Calculated properties

Task: estimate the r2SCAN meta-GGA result for TiGeSi (space group Cmcm).
Answer: formation energy from the elements -0.45 eV/atom

Q: What does DFT (PBEsol) give for C1 Hf6 O14 (space group P1̄)?
A: The bulk elastic modulus is 115 GPa.

Task: estimate the r2SCAN meta-GGA result for the magnesium vanadium nitride MgVN₂ (space group P2/c).
Answer: mean atomic volume 9.4 Å³/atom

Task: estimate the HSE06+D3 result for Er1 Ge1 Se3 (space group R3̄) (remark: 4f levels left out).
Answer: calculated smallest direct band-gap energy Eg,dir 1.98 eV and calculated band gap with SOC 1.83 eV

Task: estimate the r2SCAN meta-GGA result for the (112̄2) facet of AlB2-type MgB₂.
Answer: surface energy γ 1.99 J/m^2

Task: estimate the r2SCAN meta-GGA result for Rh2FeGa (space group Fm-3m) (elements: metals).
Answer: lowest formation energy of an AB + BA antisite defect pair 0.43 eV

Task: estimate the r2SCAN meta-GGA result for the magnesium tantalum boride MgTa₂B₆ (space group P6/mmm).
Answer: formation energy from the elements -0.57 eV/atom

Q: What does r2SCAN meta-GGA give for intermetallic NiPt₃Al₆ (space group P3m1)?
A: The magnetic moment is 0.00 μB per atom.